{"formula": "Ir1 Zr1 (021)", "sg": "Cmcm, No. 63", "case": "Ir1 Zr1-terminated, with Zr beneath", "xc": "r²SCAN", "E_surf [J/m2]": 2.34}
{"formula": "As3 Be2 P1 Si2", "sg": "C2, No. 5", "case": "point defect V_Si, at the chemical potential limit most favorable to the defect", "xc": "r2SCAN with HSE06 band edges", "remark": "further charges may be stable", "formation energy in the +1 charge state with the Fermi level at the valence band maximum [eV]": 1.83, "formation energy in the 0 charge state with the Fermi level at the valence band maximum [eV]": 2.45, "formation energy in the -1 charge state with the Fermi level at the valence band maximum [eV]": 3.93, "formation energy in the -2 charge state with the Fermi level at the valence band maximum [eV]": 5.28, "formation energy in the -3 charge state with the Fermi level at the valence band maximum [eV]": 6.95, "formation energy in the -4 charge state with the Fermi level at the valence band maximum [eV]": 9.10}